First-principles data

second intermediate in the aqueous cleavage of the Zn-O bond of Zn(OH)(H2O)2-OZn(OH)(H2O)2 (a cluster model of an oxide of In, Ga, Zn or Sn, such as IGZO or ITO) by H2PO4⁻, 3 further explicit waters, etchant at 1 mol/L, a path on which the metal first binds the new group; at this point: with the bond whole and a new group other than water on the metal / B3LYP-D4/C-PCM / Zn-O bond distance (bond to the leaving group) 2.356 Å
product complex of the gas-phase ligand exchange MoO2(acac)2 + Zn(C2H5)2 → MoO2(C2H5)(acac) + Zn(C2H5)(acac), singlet; acac: acetylacetonate / ωB97X-D3(BJ) / d(Zn–O) for the bond formed by the reaction 2.00 Å / Zn-O Mayer bond order (bond formed by the reaction) 0.71